crystal, method, remark, "energy of a form that breaks surface bonds, relative to the lowest intact form [eV]"
cluster of 4 tungsten atoms on hydroxylated monoclinic HfO2(-111) with terminal and bridging OH densities of 2.3 and 2.3 per nm², r²SCAN+rVV10, "this method missed its lab check; reactions weren't searched for, so a lower one may exist", -1.66